Simulation summary

Ti8Si5Ge3 [#12], biaxially strained by -3% in the (100) plane, cell otherwise fixed by DFT (PBE) => average nearest-neighbor distance 2.559 Å, distance from titanium to the closest atom in its first coordination shell 2.535 Å, longest Ti–neighbour distance in the first coordination sphere 3.060 Å
BaCrSb2 [I4/mmm], +2.4% uniaxial strain along [100], other dimensions held by DFT (PBE) => average nearest-neighbor distance 3.058 Å, distance from antimony to the closest atom in its first coordination shell 2.749 Å, longest Sb–neighbour distance in the first coordination sphere 3.149 Å
Sc2Ca2CAs2 [#187], fixed Sr2Sc2CAs2 cell by DFT (PBEsol) => average nearest-neighbor distance 2.666 Å, avg. NN distance at the Ca site (4 neighbors) 2.905 Å
GeSnSe4, sheet, on the lattice of ZrSnSe4 by DFT (PBEsol) => average nearest-neighbor distance 2.623 Å, thickness between the outermost atoms 3.068 Å, avg. NN distance at the Ge site (6 neighbors) 2.606 Å
boron nitride (BN), freestanding sheet, in-plane strain: +1.5%, biaxial by DFT (PBEsol) => average nearest-neighbor distance 1.467 Å, thickness between the outermost atoms 0.000 Å, distance from boron to the closest atom in its first coordination shell 1.467 Å, longest B–neighbour distance in the first coordination sphere 1.467 Å
MoC [P63/mmc], on the lattice of MoN by DFT (PBE) => average nearest-neighbor distance 2.179 Å, avg. NN distance at the C site (6 neighbors) 2.179 Å
Ni4Sb3S5 [#146], fixed Ni4As3S5 cell by r2SCAN meta-GGA => average nearest-neighbor distance 2.293 Å, avg. NN distance at the Sb site (4 neighbors) 2.463 Å
indium monotelluride (InTe), freestanding sheet by DFT (PBEsol) => average nearest-neighbor distance 2.811 Å, thickness between the outermost atoms 3.726 Å, lattice parameter a 4.290 Å, unit-cell parameter b 11.30 Å, avg. NN distance at the Te site (3 neighbors) 2.862 Å
Ga3AlAsSb3 [R3m], +3% biaxial strain in the (0001) plane, other dimensions held by DFT (PBEsol) => average nearest-neighbor distance 2.619 Å, distance from gallium to the closest atom in its first coordination shell 2.491 Å, longest Ga–neighbour distance in the first coordination sphere 2.679 Å
Ir2CoNi5Si8 [Pm], +2% uniaxial strain along [010], other dimensions held by DFT (PBE) => average nearest-neighbor distance 2.320 Å, distance from cobalt to the closest atom in its first coordination shell 2.279 Å, longest Co–neighbour distance in the first coordination sphere 2.884 Å
orthorhombic PtSi [Pnma], +2.4% biaxial strain in the (001) plane, other dimensions held by DFT (PBE) => average nearest-neighbor distance 2.452 Å, distance from silicon to the closest atom in its first coordination shell 2.452 Å, longest Si–neighbour distance in the first coordination sphere 2.970 Å
SnPbSe2 [Pmn21], on the lattice of SnPbS2 by rev-vdW-DF2 => average nearest-neighbor distance 2.800 Å, mean first-shell distance at the Se site 2.950 Å